Computed values

CuBe2GaSe4 in I-42m by r²SCAN => one-dimensional root-mean-square displacement of beryllium at 0 K 7.0 pm, one-dimensional root-mean-square displacement of beryllium at room temperature 9.9 pm, one-dimensional root-mean-square displacement of copper at 0 K 4.9 pm, one-dimensional root-mean-square displacement of copper at room temperature 10.8 pm, one-dimensional root-mean-square displacement of gallium at 0 K 4.2 pm, one-dimensional root-mean-square displacement of gallium at room temperature 8.7 pm
Ba2ZrTiO6 in Fm-3m by r²SCAN => one-dimensional root-mean-square displacement of barium at 0 K 3.5 pm, one-dimensional root-mean-square displacement of barium at room temperature 7.4 pm
Zn2Mo3O8 in P63mc by r²SCAN => one-dimensional root-mean-square displacement of oxygen at 0 K 5.1 pm, one-dimensional root-mean-square displacement of oxygen at room temperature 7.0 pm, one-dimensional root-mean-square displacement of zinc at 0 K 4.0 pm, one-dimensional root-mean-square displacement of zinc at room temperature 7.2 pm, one-dimensional root-mean-square displacement of molybdenum at 0 K 3.0 pm, one-dimensional root-mean-square displacement of molybdenum at room temperature 5.4 pm
Cd3ZnS4 in P-43m by r²SCAN => one-dimensional root-mean-square displacement of sulfur at 0 K 5.2 pm, one-dimensional root-mean-square displacement of sulfur at room temperature 10.6 pm, one-dimensional root-mean-square displacement of zinc at 0 K 4.9 pm, one-dimensional root-mean-square displacement of zinc at room temperature 11.6 pm, one-dimensional root-mean-square displacement of cadmium at 0 K 4.6 pm, one-dimensional root-mean-square displacement of cadmium at room temperature 12.3 pm
Hf3GeO8 in I-42m by r²SCAN => one-dimensional root-mean-square displacement of oxygen at 0 K 5.3 pm, one-dimensional root-mean-square displacement of oxygen at room temperature 7.8 pm, one-dimensional root-mean-square displacement of germanium at 0 K 3.3 pm, one-dimensional root-mean-square displacement of germanium at room temperature 6.0 pm, one-dimensional root-mean-square displacement of hafnium at 0 K 2.8 pm, one-dimensional root-mean-square displacement of hafnium at room temperature 6.2 pm
SrZnO2 (strontium zinc oxide) in Pnma by r²SCAN => one-dimensional root-mean-square displacement of oxygen at 0 K 5.9 pm, one-dimensional root-mean-square displacement of oxygen at room temperature 8.6 pm, one-dimensional root-mean-square displacement of zinc at 0 K 4.1 pm, one-dimensional root-mean-square displacement of zinc at room temperature 7.7 pm, one-dimensional root-mean-square displacement of strontium at 0 K 3.9 pm, one-dimensional root-mean-square displacement of strontium at room temperature 7.8 pm
Sc2WO6 in P42/mnm by r²SCAN => one-dimensional root-mean-square displacement of oxygen at 0 K 5.4 pm, one-dimensional root-mean-square displacement of oxygen at room temperature 7.5 pm, one-dimensional root-mean-square displacement of scandium at 0 K 4.1 pm, one-dimensional root-mean-square displacement of scandium at room temperature 6.8 pm, one-dimensional root-mean-square displacement of tungsten at 0 K 2.6 pm, one-dimensional root-mean-square displacement of tungsten at room temperature 5.3 pm
BaSi2As2 in P42mc by r²SCAN => one-dimensional root-mean-square displacement of silicon at 0 K 4.9 pm, one-dimensional root-mean-square displacement of silicon at room temperature 8.5 pm, one-dimensional root-mean-square displacement of arsenic at 0 K 4.2 pm, one-dimensional root-mean-square displacement of arsenic at room temperature 8.9 pm, one-dimensional root-mean-square displacement of barium at 0 K 4.2 pm, one-dimensional root-mean-square displacement of barium at room temperature 11.0 pm
Na3GaS3 in P21/c by r²SCAN => one-dimensional root-mean-square displacement of sodium at 0 K 7.7 pm, one-dimensional root-mean-square displacement of sodium at room temperature 16.6 pm, one-dimensional root-mean-square displacement of sulfur at 0 K 6.2 pm, one-dimensional root-mean-square displacement of sulfur at room temperature 14.4 pm, one-dimensional root-mean-square displacement of gallium at 0 K 4.6 pm, one-dimensional root-mean-square displacement of gallium at room temperature 11.9 pm
Ag2Al2Te3Se in C2 by r²SCAN => one-dimensional root-mean-square displacement of tellurium at 0 K 4.2 pm, one-dimensional root-mean-square displacement of tellurium at room temperature 12.2 pm
Cu2BeSnS4 in I-42m by r²SCAN => one-dimensional root-mean-square displacement of tin at 0 K 3.8 pm, one-dimensional root-mean-square displacement of tin at room temperature 8.6 pm
SrTiO3 in P21/m by r²SCAN => one-dimensional root-mean-square displacement of oxygen at 0 K 6.2 pm, one-dimensional root-mean-square displacement of oxygen at room temperature 10.6 pm, one-dimensional root-mean-square displacement of titanium at 0 K 3.9 pm, one-dimensional root-mean-square displacement of titanium at room temperature 7.5 pm, one-dimensional root-mean-square displacement of strontium at 0 K 4.1 pm, one-dimensional root-mean-square displacement of strontium at room temperature 9.1 pm